Computed values

Formula  Symmetry  System  Method  Remark  Result
Al₂CuRu  Cmmm  -  PBEsol  -  elastic-constant Debye temperature TD 503.6 K
β-cristobalite silica  I-42d  +3% [110]/[001] shear strain  r2SCAN  -  energy difference ΔE with respect to the unstrained lattice 1.219 meV per atom; shear component of the stress tensor 0.725 GPa
HfSiO₄ (hafnium silicate)  I4₁/a  same cell size and shape as HfGeO₄  HSE06+BSE  -  Eb^exc of the direct-exciton ground state 0.869 eV; energy of the first bright exciton 5.654 eV; n(589 nm) with excitonic effects 2.050
AuAg₅Ti₂  Cmmm  -  PBEsol  -  polycrystalline Poisson's ratio ν (Hill average) 0.345; polycrystalline longitudinal elastic wave velocity vl 4.401 km/s; transverse elastic wave velocity in the polycrystal 2.139 km/s; elastic-constant Debye temperature TD 281.5 K
InBP₂  Pmc2₁  -  r2SCAN  doubtful: the gap is so narrow that the bands may be inverted  hole effective mass (harmonic mean over directions) 0.291 m0
LiLuNiSn  F-43m  +2% biaxial strain in the (001) plane  HSE06  -  mass density 8.709 g/cm3; mean nearest-neighbour distance 2.813 angstrom; shortest center-to-vertex distance in the Sn coordination polyhedron 2.813 angstrom; largest Sn–ligand distance in the first coordination shell 2.813 angstrom; strain perpendicular to the (001) plane -1.285 %
In₆Au₂AgNi₃  R-3  +4.5% biaxial strain in (0001), no Poisson relaxation  r2SCAN  -  lowest Γ-point phonon frequency excluding acoustic modes (imaginary reported as negative) 55.80 cm-1
CsRbThSnS4  P2/m  -  HSE06  -  calculated bandgap 2.06 eV
ThCs₂Br₂I₄  C2/m  -  PBEsol  -  volume per atom 43.6 Å³/atom
Mo₂ZrN  P4/nmm  -  r2SCAN  -  volume per atom 14.0 Å³/atom
Co2GaAl  P4/mmm  -  PBEsol  -  volume per atom 11.3 Å³/atom
Zr₃HfSe₆Te₂  P3m1  -  r2SCAN+D3(BJ)  -  volume per atom 26.8 Å³/atom